Simulation summary

activated complex through which MoO$_2$I$_2$ and BCl$_3$ exchange ligands in the gas phase to form MoO$_2$ClI and BCl$_2$I, 2-step reaction in the singlet state, step 2 / ωB97X-D3(BJ) / r(B–I) for the bond made in the reaction: 2.19 angstrom / MBO of the B–I bond that forms in the reaction: 1.00